Calculated properties

TASK run on Si vacancy near the SiO2/Si0.75Ge0.25(001) interface (Si0.75Ge0.25 strained to Si), d_int = 3.5 Å in Si0.75Ge0.25 (interface #1), 1NN shell: 1 Ge, 3 Si (remark: one site in one model; a nearby site is lower; a lower state of another sort isn't counted; includes a wider rearrangement of the stack; not converged with the cell's size; the same calculation in HSE06 missed its lab check) finished: thermodynamic charge-state transition energy (0/-1) from the valence band top of Si0.75Ge0.25 = 0.31 eV, thermodynamic charge-state transition energy (-1/-2) from the valence band top of Si0.75Ge0.25 = 0.38 eV
HSE06 run on germanium interstitial (Ge_i) in the vicinity of the interface between HfO2/SiO2 and Si0.75Ge0.25(001) coherently strained to silicon, 0.3 Å into the Si0.75Ge0.25 from interface 4, the lower (001) face of Si0.75Ge0.25 against SiO2, bonded to 3 Ge + 2 Si at charge +2, bonded to 1 Ge + 1 H + 1 Si at charge -1 (remark: one site in one model; one charge is only metastable; this method missed its lab check) finished: thermodynamic charge-state transition energy (+2/+1) from the valence band top of Si0.75Ge0.25 = -0.04 eV, (+2/+1) charge transition level below the CBM of Si0.75Ge0.25 = 0.95 eV, Fermi level above the amorphous HfO2 VBM at which charge states +2 and +1 have equal formation energy = 3.47 eV, Ec − E(+2/+1), amorphous HfO2 = 2.09 eV, Fermi level above the amorphous SiO2 VBM at which charge states +2 and +1 have equal formation energy = 4.04 eV, Ec − E(+2/+1), amorphous SiO2 = 3.44 eV